Computed values

According to rev-vdW-DF2, Ru(CH2CHCHCH2)(PhEt) adsorbed on Ru(10-15) precovered with 5.9 CO per nm² (1.69 nm² cell, PhEt: ethylbenzene) (remark: an adsorbed state may be short-lived) has a minimum Ru(ads)-Ru(surf) bond distance of 2.65 Å, a nearest-neighbour C_ads–Ru_surf distance of 2.13 Å, a nearest-neighbour H_ads–Ru_surf distance of 1.96 Å, a r_max(C–C), adsorbate-internal bonds of 1.54 Å, a maximum Ru-C bond length within the adsorbate of 2.51 Å and an internal C-H bond length of the adsorbate of 1.14 Å.